DFT results

formula	symmetry	theory	result
LiGd4AuO8 (lithium gadolinium gold oxide)	Cmmm	DFT-r2SCAN	conduction-band density-of-states effective mass 3.5 m_0; effective conduction band density of states (300 K) 1.7e+20 cm⁻³; gap to the next-higher conduction band in the same spin channel 2.01 eV; m_h 2.5 m_0; m_h* (DOS) 4.9 m_0; VB effective density of states at 300 K 2.7e+20 cm⁻³
PbGaPuO5	C2/c	DFT-r2SCAN	conduction-band density-of-states effective mass 17 m_0; effective conduction band density of states (300 K) 1.8e+21 cm⁻³; gap to the next-higher conduction band in the same spin channel 0.00 eV; E_CBM(opposite spin) − E_CBM 0.43 eV; m_h 4.8 m_0; m_h* (DOS) 5.0 m_0
Li3YBr4Cl2	C2	r2SCAN+rVV10	conduction-band density-of-states effective mass 3.2 m_0; effective conduction band density of states (300 K) 1.4e+20 cm⁻³; energy distance from the lowest conduction band to the next 0.05 eV; m_h 1.3 m_0; m_h* (DOS) 2.2 m_0; VB effective density of states at 300 K 8.2e+19 cm⁻³
Ra2AcNbO6 (radium actinium niobium oxide)	C2/m	DFT-r2SCAN	conduction-band density-of-states effective mass 0.99 m_0; effective conduction band density of states (300 K) 2.5e+19 cm⁻³; energy distance from the lowest conduction band to the next 0.89 eV; m_h 1.8 m_0; m_h* (DOS) 6.3 m_0; VB effective density of states at 300 K 4e+20 cm⁻³
ordered Ga0.2Al0.8Sb	Imm2	r2SCAN+rVV10	conduction-band density-of-states effective mass 0.57 m_0; effective conduction band density of states (300 K) 1.1e+19 cm⁻³; energy distance from the lowest conduction band to the next 0.13 eV; m_h 0.36 m_0; m_h* (DOS) 1.1 m_0; VB effective density of states at 300 K 2.9e+19 cm⁻³
SrMnGe2O6	C2/c	r2SCAN+U	conduction-band density-of-states effective mass 0.39 m_0; effective conduction band density of states (300 K) 6.1e+18 cm⁻³; gap to the next-higher conduction band in the same spin channel 1.41 eV; m_h 16 m_0; m_h* (DOS) 9.8 m_0; VB effective density of states at 300 K 7.8e+20 cm⁻³
ZrO2 (zirconium oxide)	Pnma	DFT-r2SCAN	conduction-band density-of-states effective mass 4.3 m_0; effective conduction band density of states (300 K) 2.3e+20 cm⁻³; energy distance from the lowest conduction band to the next 0.00 eV; m_h 2.8 m_0; m_h* (DOS) 4.8 m_0; VB effective density of states at 300 K 2.7e+20 cm⁻³
Tl6SeS2	P31m	r2SCAN+rVV10	conduction-band density-of-states effective mass 2.3 m_0; effective conduction band density of states (300 K) 8.8e+19 cm⁻³; energy distance from the lowest conduction band to the next 0.44 eV; m_h 0.76 m_0; m_h* (DOS) 2.1 m_0; VB effective density of states at 300 K 7.8e+19 cm⁻³